Simulation summary

With r2SCAN+rVV10, we obtain for KAg2NbSe4 in Ama2 a density of 4.75 g/cm^3, a signed distance to the hull of all other phases (positive above) of 21 meV per atom and a cohesive energy of 3.84 eV per atom.

With r2SCAN meta-GGA, we obtain for KUNbO6 in Pbcm a cell volume per atom of 20.9 Å³/atom.

With r2SCAN meta-GGA, we obtain for CsScH2As2O8 in P2_1/c an optical dielectric constant calculated with r2SCAN of 2.94.

Calculations on RhSCl in F-43m with r2SCAN+rVV10 yield a magnetization M of 0.00 μB per atom.

Calculations on Li2SrP4O12 in P1 with HSE06 hybrid DFT yield a calculated minimum vertical gap between the valence and conduction bands of 7.40 eV and a density of 2.72 g/cm^3.

Calculations on HfNiBi in F-43m with r2SCAN meta-GGA yield a cell volume per atom of 20.0 Å³/atom.

Calculations on K3AuCl2 in I4/mmm with r2SCAN+rVV10 yield a magnetization M of 0.00 μB per atom.

With r2SCAN meta-GGA, we obtain for MgMn2Cr2Se6 in R-3 a cell volume per atom of 20.3 Å³/atom.

Calculations on MnF3 in P4/mbm with r2SCAN+U yield a maximum magnetic moment on an individual atom of 3.47 μB, a Js of 0.83 T, a spin polarization ratio at the Fermi energy (absolute value) of 100 % and an energy by which FM order is favored over the best competing order of 47 meV per magnetic atom. Measurements on MnF3 (monoclinic, C2/c) find an ordered moment of 4 μB (for Mn, neutron diffraction).

With DFT (PBE), we obtain for AgCl9 in P1 a density of 2.11 g/cm^3, a signed distance to the hull of all other phases (positive above) of -19 meV per atom and a cohesive energy of 1.67 eV per atom.

Calculations on Cs2ThCl6 in Fm-3m with HSEsol yield a magnetization M of 0.00 μB per atom.

Calculations on SnB6 in Pm-3m (no spin) with DFT (PBE) yield a bulk elastic modulus of 151 GPa.

With r2SCAN+U, we obtain for VO2 in Pca2_1 a density of 4.69 g/cm^3 and a signed distance to the hull of all other phases (positive above) of -15 meV per atom. When VO2 (P21/c) is measured, the density is 4.65 g/cm³ (specific gravity).

With r2SCAN meta-GGA, we obtain for RbTiTaO5 in P2_1/m a density of 5.24 g/cm^3 and a cohesive energy of 6.49 eV per atom.

Calculations on KNdSiS4 in P21 with r2SCAN+rVV10 yield a cell volume per atom of 25.0 Å³/atom.

With r2SCAN meta-GGA, we obtain for KTaI6 in F-43m a density of 4.31 g/cm^3, a signed distance to the hull of all other phases (positive above) of 38 meV per atom and a cohesive energy of 2.85 eV per atom.